Computed values

When a near-interface C dangling bond (three C–Si back bonds) in polar-face 4H-SiC/SiO₂ after H addition (C-face (0001̄) 4H-SiC under study at interface 2 with SiO₂, defect depth 0.9 Å in the 4H-SiC) is calculated with DFT (r2SCAN) (remark: one site in one model; shallow levels aren't counted; a lower structure may be missing), the stable charge across the gap of 4H-SiC is 0.00 e.